BiKrF7 (P21/c) by r²SCAN+rVV10 => electron density of states mass 3.6 m_e, effective density of conduction states at 300 K 1.7e+20 per cm³, distance to the next conduction band 0.00 eV, hole mass 15 m_e, hole density of states mass 15 m_e, effective density of valence states at 300 K 1.5e+21 per cm³
CaV$_2$O$_4$ (C222$_1$, orthorhombic) by r²SCAN+U => electron density of states mass 23 m_e, effective density of conduction states at 300 K 2.7e+21 per cm³, distance to the next conduction band of its spin 0.00 eV, hole mass 6.2 m_e, hole density of states mass 10 m_e, effective density of valence states at 300 K 8e+20 per cm³
C$_{12}$H$_{12}$N$_2$O$_3$ (P$\bar{1}$, triclinic) by r²SCAN+rVV10 => electron density of states mass 12 m_e, effective density of conduction states at 300 K 1.1e+21 per cm³, distance to the next conduction band 0.08 eV, hole mass 10 m_e, hole density of states mass 8.5 m_e, effective density of valence states at 300 K 6.3e+20 per cm³
Sr2MgZn2Sn2(PO4)4 (P1) by r²SCAN => electron density of states mass 1.8 m_e, effective density of conduction states at 300 K 6.1e+19 per cm³, distance to the next conduction band 1.38 eV, hole mass 2.1 m_e, hole density of states mass 5.8 m_e, effective density of valence states at 300 K 3.5e+20 per cm³
Tl$_3$Tb$_2$YTe$_6$ (C2/m, monoclinic) by r²SCAN+rVV10 => electron density of states mass 2.9 m_e, effective density of conduction states at 300 K 1.2e+20 per cm³, distance to the next conduction band 0.22 eV, hole mass 0.22 m_e, hole density of states mass 0.22 m_e, effective density of valence states at 300 K 2.5e+18 per cm³
Ac5As2O10Cl (C2/m) by r²SCAN => electron density of states mass 0.78 m_e, effective density of conduction states at 300 K 1.7e+19 per cm³, distance to the next conduction band 0.40 eV, hole mass 5.8 m_e, hole density of states mass 11 m_e, effective density of valence states at 300 K 9.4e+20 per cm³
Nd$_2$WO$_6$ (C2/c, monoclinic) by r²SCAN => electron density of states mass 5.0 m_e, effective density of conduction states at 300 K 2.8e+20 per cm³, distance to the next conduction band 0.00 eV, hole mass 2.7 m_e, hole density of states mass 5.5 m_e, effective density of valence states at 300 K 3.3e+20 per cm³
CsCoNpS3 (Cmcm) by r²SCAN+rVV10 => electron density of states mass 3.3 m_e, effective density of conduction states at 300 K 1.5e+20 per cm³, distance to the next conduction band of its spin 0.00 eV, hole mass 2.5 m_e, hole density of states mass 3.9 m_e, effective density of valence states at 300 K 1.9e+20 per cm³
Rb2Cu2ZrTe4 (C222) by r²SCAN+rVV10 => electron density of states mass 0.74 m_e, effective density of conduction states at 300 K 1.6e+19 per cm³, distance to the next conduction band 0.36 eV, hole mass 0.79 m_e, hole density of states mass 0.83 m_e, effective density of valence states at 300 K 1.9e+19 per cm³
CsB$_3$H$_8$ (Cmcm, orthorhombic) by r²SCAN => electron density of states mass 1.3 m_e, effective density of conduction states at 300 K 3.6e+19 per cm³, distance to the next conduction band 0.27 eV, hole mass 3.5 m_e, hole density of states mass 12 m_e, effective density of valence states at 300 K 1e+21 per cm³
Sc2CrH6 (Fm-3m) by r²SCAN => electron density of states mass 1.3 m_e, effective density of conduction states at 300 K 3.8e+19 per cm³, distance to the next conduction band 1.17 eV, hole mass 5.5 m_e, hole density of states mass 16 m_e, effective density of valence states at 300 K 1.6e+21 per cm³
CaMn3O6 (P21/c) by r²SCAN+U => electron density of states mass 10 m_e, effective density of conduction states at 300 K 8.4e+20 per cm³, distance to the next conduction band of its spin 0.00 eV, hole mass 21 m_e, hole density of states mass 7.6 m_e, effective density of valence states at 300 K 5.3e+20 per cm³
triclinic C22H18CuEr2N2O18 (P-1, triclinic) by r²SCAN+rVV10 => electron density of states mass 9.4 m_e, effective density of conduction states at 300 K 7.2e+20 per cm³, distance to the next conduction band of its spin 0.53 eV, distance to the conduction bottom of the other spin 0.54 eV, hole mass 34 m_e, hole mass within layers 44 m_e
triclinic CeSe4Cl6 (No. 2) by r²SCAN+rVV10 => electron density of states mass 24 m_e, effective density of conduction states at 300 K 2.9e+21 per cm³, distance to the next conduction band 0.03 eV, hole mass 3.3 m_e, hole density of states mass 4.4 m_e, effective density of valence states at 300 K 2.3e+20 per cm³
BaAl2(P2O7)2 (P-1) by r²SCAN => electron density of states mass 0.66 m_e, effective density of conduction states at 300 K 1.3e+19 per cm³, distance to the next conduction band 0.96 eV, hole mass 4.7 m_e, hole density of states mass 7.4 m_e, effective density of valence states at 300 K 5.1e+20 per cm³
C$_2$H$_5$N$_4$Cl (P2$_1$, monoclinic) by r²SCAN+rVV10 => electron density of states mass 7.9 m_e, effective density of conduction states at 300 K 5.6e+20 per cm³, distance to the next conduction band 0.00 eV, hole mass 8.5 m_e, hole density of states mass 15 m_e, effective density of valence states at 300 K 1.5e+21 per cm³